Simulation summary

When a Vac_Ru^{0} center in V7Ru (space group Im-3m) (32-atom cell, Ru-rich) is calculated with hybrid DFT (HSE06) (remark: doubtful: it includes the strain energy of another functional's geometry), the formation energy E_f is 4.81 eV.
When a neutral Pd-on-Y antisite in Y2PdAg (space group P4/mmm) (32-atom cell, from the pure elements) is calculated with WC (remark: doubtful: it includes the strain energy of another functional's geometry), the formation energy E_f is 0.53 eV.
We ran r²SCAN+rVV10 on a neutral O interstitial in Ac2MnO2Se2 (space group P-1) (28-atom cell, from the pure elements) (remark: doubtful: it includes the strain energy of another functional's geometry) and found that its formation energy E_f is -1.19 eV.
When a V_Zn^{0} center in ZnTiF6 (space group P-31c) (48-atom cell, from the pure elements) is calculated with DFT (r2SCAN) (remark: doubtful: it includes the strain energy of another functional's geometry), the formation energy E_f is 10.17 eV.
We ran DFT (r2SCAN) on a Ga_Ge^{0} center in GaGe2Sb (space group I-42d) (32-atom cell, from the pure elements) and found that its formation energy E_f is 0.02 eV.
When a V_S^{0} center (site 2 of 2) in La4GeAsS2 (space group P2/m) (32-atom cell, from the pure elements) is calculated with DFT (LDA) (remark: doubtful: it includes the strain energy of another functional's geometry), the formation energy E_f is 4.96 eV.
We ran hybrid DFT (HSE06) on a V_N^{0} center (site 2 of 3) in Zr7CN6 (space group C2/m) (42-atom cell, from the pure elements) (remark: doubtful: it includes the strain energy of another functional's geometry) and found that its formation energy E_f is 3.06 eV.
When a neutral Co-on-Pt antisite in FeCo2Pt (space group P4/mmm) (32-atom cell, from the pure elements) is calculated with PET-OMat-S (machine-learned potential), the formation energy E_f is 0.58 eV.